Calculations on CoNi12Al3 (P4/mmm) with r2SCAN yield a states at the Fermi level per eV per atom of its element (Co 3d) of 1.05, a states at the Fermi level per eV per atom of its element (Ni 3d) of 0.58 and a states at the Fermi level per eV per atom of its element (Al 3p) of 0.14.

With r2SCAN, we obtain for Hf3InC2 MAX phase a states at the Fermi level per eV per atom of its element (Hf 5d) of 0.35, a states at the Fermi level per eV per atom of its element (In 5s) of 0.033, a states at the Fermi level per eV per atom of its element (In 5p) of 0.16 and a states at the Fermi level per eV per atom of its element (C 2p) of 0.042.

With r²SCAN+rVV10, we obtain for SrIn2As (Amm2) a states at the Fermi level per eV per atom of its element (Sr 4d) of 0.23, a states at the Fermi level per eV per atom of its element (In 5s) of 0.081, a states at the Fermi level per eV per atom of its element (In 5p) of 0.32, a states at the Fermi level per eV per atom of its element (As 4s) of 0.021 and a states at the Fermi level per eV per atom of its element (As 4p) of 0.20.

With r2SCAN, we obtain for Ni6RhZn2 (C2/m) a states at the Fermi level per eV per atom of its element (Ni 3d) of 0.94, a states at the Fermi level per eV per atom of its element (Rh 4d) of 1.03 and a states at the Fermi level per eV per atom of its element (Zn 3d) of 0.019.

Calculations on BaCaZn3 (Cmcm) with r2SCAN yield a states at the Fermi level per eV per atom of its element (Ba 5d) of 1.31, a states at the Fermi level per eV per atom of its element (Ca 3d) of 0.72 and a states at the Fermi level per eV per atom of its element (Zn 3d) of 0.006.

Calculations on Ni2HfSi (P6_3/mmc) with r2SCAN yield a states at the Fermi level per eV per atom of its element (Ni 3d) of 0.67, a states at the Fermi level per eV per atom of its element (Hf 5d) of 0.76 and a states at the Fermi level per eV per atom of its element (Si 3p) of 0.42.

Calculations on LaAu2In2 (P4/nmm) with r2SCAN yield a states at the Fermi level per eV per atom of its element (La 5d) of 1.08, a states at the Fermi level per eV per atom of its element (La 4f) of 0.12, a states at the Fermi level per eV per atom of its element (Au 5d) of 0.11, a states at the Fermi level per eV per atom of its element (In 5s) of 0.043 and a states at the Fermi level per eV per atom of its element (In 5p) of 0.52.

Calculations on Cs2Sn2Sb2Te (C2/m) with r²SCAN+rVV10 yield a states at the Fermi level per eV per atom of its element (Sn 5s) of 0.14, a states at the Fermi level per eV per atom of its element (Sn 5p) of 0.12, a states at the Fermi level per eV per atom of its element (Sb 5s) of 0.007, a states at the Fermi level per eV per atom of its element (Sb 5p) of 0.52, a states at the Fermi level per eV per atom of its element (Te 5s) of 0.031 and a states at the Fermi level per eV per atom of its element (Te 5p) of 0.049.

Calculations on VPt6Sb (P4/mmm) with r2SCAN yield a states at the Fermi level per eV per atom of its element (V 3d) of 1.26, a states at the Fermi level per eV per atom of its element (Pt 5d) of 0.60, a states at the Fermi level per eV per atom of its element (Sb 5s) of 0.041 and a states at the Fermi level per eV per atom of its element (Sb 5p) of 0.35.

Calculations on YMg30VO32 (P4/mmm) with r²SCAN+U yield a states at the Fermi level per eV per atom of its element (Y 4d) of 0.087, a states at the Fermi level per eV per atom of its element (V 3d) of 0.021 and a states at the Fermi level per eV per atom of its element (O 2p) of 0.006.

With r2SCAN, we obtain for Au4In3Ga (P2/c) a states at the Fermi level per eV per atom of its element (Au 5d) of 0.069, a states at the Fermi level per eV per atom of its element (In 5s) of 0.12, a states at the Fermi level per eV per atom of its element (In 5p) of 0.34, a states at the Fermi level per eV per atom of its element (Ga 4s) of 0.12 and a states at the Fermi level per eV per atom of its element (Ga 4p) of 0.32.

Calculations on Sr2Ir4Ga3Sn (P-4m2) with r2SCAN yield a states at the Fermi level per eV per atom of its element (Sr 4d) of 0.25, a states at the Fermi level per eV per atom of its element (Ir 5d) of 0.41, a states at the Fermi level per eV per atom of its element (Ga 4s) of 0.062, a states at the Fermi level per eV per atom of its element (Ga 4p) of 0.30, a states at the Fermi level per eV per atom of its element (Sn 5s) of 0.049 and a states at the Fermi level per eV per atom of its element (Sn 5p) of 0.35.

Calculations on LaPt3Au9 (C2/m) with r2SCAN yield a states at the Fermi level per eV per atom of its element (La 5d) of 0.25, a states at the Fermi level per eV per atom of its element (La 4f) of 0.043, a states at the Fermi level per eV per atom of its element (Pt 5d) of 0.30 and a states at the Fermi level per eV per atom of its element (Au 5d) of 0.077.

With r2SCAN, we obtain for Pd6SnSb (P4/mmm) a states at the Fermi level per eV per atom of its element (Pd 4d) of 0.31, a states at the Fermi level per eV per atom of its element (Sn 5s) of 0.045, a states at the Fermi level per eV per atom of its element (Sn 5p) of 0.28, a states at the Fermi level per eV per atom of its element (Sb 5s) of 0.058 and a states at the Fermi level per eV per atom of its element (Sb 5p) of 0.78.

With r2SCAN, we obtain for Gd2Re2C3 (C2/m) a states at the Fermi level per eV per atom of its element (Gd 5d) of 0.29, a states at the Fermi level per eV per atom of its element (Gd 4f) of 0.030, a states at the Fermi level per eV per atom of its element (Re 5d) of 0.59 and a states at the Fermi level per eV per atom of its element (C 2p) of 0.14.

Calculations on calcium triphosphide (P-1) with r2SCAN yield a states at the Fermi level per eV per atom of its element (Ca 3d) of 0.002 and a states at the Fermi level per eV per atom of its element (P 3p) of 0.004.